DFT results

Calculations on gaseous MoSCl4⁺ (doublet, rearranged, cation of: tetrachlorosulfidomolybdenum) with ωB97X-D3(BJ) yield a lowest Hirshfeld spin population on a single Cl atom of 0.04 and a highest Hirshfeld spin population among the chlorine atoms of 0.14.